Computed values

Within LAK with a full core hole on r²SCAN geometries, an O atom (neighbours Zn at 1.90 Å (which has 4 O), Zn at 1.92 Å (4 O), Zn at 1.97 Å (4 O), Zn at 2.05 Å (4 O)) in non-crystalline In–Ga–Zn oxide with [In]:[Ga]:[Zn] = 1:1:2 (defect-free, quenched sample 5, 1 eV broadening, energy scale calibrated to ZnO's measured peak) (remark: not checked against measurements; a learned potential made the glass) is found to have an absolute height of the 1st of 3 peaks in the oxygen K-edge absorption spectrum of 1.02 Mb, an O K-edge absorption cross section at the 2nd of 3 peaks of 0.91 Mb and a σ_peak (O K-edge XAS, peak 3 of 3) of 0.47 Mb.
Within r²SCAN on r²SCAN+rVV10 geometries, Al on the Zr sublattice at the 180° domain boundary on (100) in polar orthorhombic ZrO2 (Pca2_1, No. 29) (with the tetragonal pattern kept and the polar layers in register, charge -1, defect at (0, 0, 0) of the non-polar parent's cell, one defect per 51 Å² of wall) (remark: not checked against measurements; uncorrected for its images' field, which can attract the wall) is found to have an abs(E_domain 1 − E_domain 2) of the defect of 0.009 eV.
Within r²SCAN+rVV10, polar orthorhombic Pca2₁ HfO2 with an O vacancy at the 180° domain wall on (010) (with the tetragonal pattern kept and the polar layers in register, at +1% biaxial strain across the polar axis, charge 0, defect at (0.25, 0.75, 0.25) of the non-polar parent's cell, 3-fold O site, one defect per 53 Å² of wall, wall moving with oxygen staying in its cation tetrahedron) (remark: not checked against measurements) is found to have a domain-wall step barrier through the defect, easier direction of 0.145 eV, an activation energy of the single wall step that crosses the defect, taken in the harder direction of 0.145 eV, a largest overall uphill energy for the domain wall to get past the defect, easier of the two directions of 0.386 eV, a ΔE_barrier for the DW to pass the defect, overall, harder direction of 0.387 eV and a pristine-wall migration barrier for the same area of wall of 0.315 eV.
Within r²SCAN+rVV10, the reaction O-H* + Ga(NMe2)3 → O-Ga(NMe2)2* + HNMe2 (first ligand exchange) on hydroxylated cubic bixbyite In2O3(111) with 3.4 bridging OH groups per nm² (1.78 nm² cell) (remark: a more strongly bound state lies off this path) is found to have a zero-point vibrational energy (ZPVE) correction to the adsorption energy of the reactant before it reacts of 0.09 eV.
the reaction Ru(CO)4* → Ru(CO)3* + CO* on Ru(0001) precovered with 9.8 H per nm² (1.02 nm² cell) was studied in optB88-vdW//rev-vdW-DF2 (remark: the same calculation in rev-vdW-DF2 missed its lab check on clean surfaces' barriers; the clean surface's value is doubtful), where its transition-state energy relative to that on the clean surface, both referenced to the gas phase equals 0.54 eV.
thermal ALD of Ti5Si3 on Si/Ti-terminated Ti5Si3(0001) from Ti(N(CH3)2)2Cl2, then SiH4, then H2 (doses: 10 Pa for 2 s then 100 Pa for 10 s then 100 Pa for 10 s, with 5 s purges) was studied in a mean-field microkinetic model on r²SCAN+rVV10//rev-vdW-DF2 (worse than guessing on published processes) (remark: this model missed its lab check; growth from the precursor alone may be false; the model has no sink for the precursor's carbon, so any that stays limits growth; no growth of Ti5Si3, with solid TiH2 favoured; that may be false, as this functional puts deposition too far uphill), where its net growth per cycle (GPC) of Si at 200 °C equals 0.020 atoms/nm² and its net growth per cycle (GPC) of Ti at 200 °C equals 0.0052 atoms/nm².
Within optB88-vdW on rev-vdW-DF2 geometries, an ordered monolayer of the alkyne C6H10 (R-C≡CH → RCC* + ½ H2, R = butyl) on unmodified iridium (111) (3.93 molecules per nm², 1 per cell) (remark: this kind of calculation missed its lab check; such changes were mostly too negative; noisy by about 0.05 eV) is found to have a work function shift ΔΦ on coating of -1.85 eV.
An O atom (neighbours Zn at 2.06 Å (which has 5 O), In at 2.10 Å (6 O), Zn at 2.12 Å (5 O), In at 2.21 Å (6 O)) in InGaZnO4 quenched into the amorphous state at 270 K ps⁻¹ (defect-free, quenched sample 6, 1 eV broadening, energy scale calibrated to ZnO's measured peak) was studied in r²SCAN with half a core hole (remark: not checked against measurements; a learned potential made the glass), where its absolute height of the 1st of 3 peaks in the oxygen K-edge absorption spectrum equals 0.92 Mb, its O K-edge absorption cross section at the 2nd of 3 peaks equals 1.05 Mb and its σ_peak (O K-edge XAS, peak 3 of 3) equals 0.50 Mb.
Within DD-RSH-CAM, a calcium-for-aluminum substitution (Ca_Al) in normal spinel MgAl2O4 (remark: a lower state may be missing; this method missed its lab check on levels) is found to have a ZPL energy for electron capture by the 0 charge state of 6.87 eV, a relaxation energy E_rel (electron capture, initial charge 0) of 1.56 eV, an average phonon energy ⟨ħω⟩ for electron trapping at a defect of charge 0 of 73 meV, a lower bound on the electron–phonon coupling strength (Huang–Rhys S) for electron capture at defect charge 0 of 21.5, a classical barrier for nonradiative electron capture in the 0 charge state of 4.52 eV and a peak photon energy emitted if electron capture by the 0 charge state is radiative of 5.31 eV.
Within r2SCAN, an O atom (bonded to 2 In, 1 Ga and 1 Zn; 2.76 Å from the defect) at interstitial H (charge -1; as a hydroxyl; nearest metals Zn at 2.6 Å, Zn at 2.7 Å, In at 2.7 Å, Ga at 3.0 Å and Zn at 3.2 Å) in non-crystalline In–Ga–Zn oxide with [In]:[Ga]:[Zn] = 2:1:2 (remark: such values missed their lab check; a learned potential made the glass; it may ionize in a larger cell; metals trap two of the electrons, and in HSE06 such forms are almost never as stable as charge +1; includes a lasting rearrangement of the glass) is found to have a ¹⁷O quadrupolar coupling constant C_Q of 2.25 MHz and a quadrupolar asymmetry parameter η_Q of 0.51.
Within harmonic transition-state theory on RPBE//rev-vdW-DF2, the reaction Al(C2H5)3* → Al(C2H5)2* + C2H5* on Al/Sc-terminated Al3Sc(111) precovered with 3.4 N(CH3)2 per nm² (1.16 nm² cell) (remark: the layer rearranges into a higher form than its reference, and a lower one may exist; any barrier to entering the layer is left out; may be too fast, as any rise to the separated fragments isn't counted) is found to have a log10 of the reactive sticking probability at 300 °C, assuming no blocking by the layer of -32.8.
Within PBEsol, O diffusion along the Σ13 (320)[001] symmetric tilt grain boundary in fcc Cu (remark: the same calculation in r2SCAN missed its lab check) is found to have a migration activation energy E_m of the O interstitial along [001] of 0.55 eV and a migration activation energy E_m of the O interstitial along [2-30] of 1.46 eV.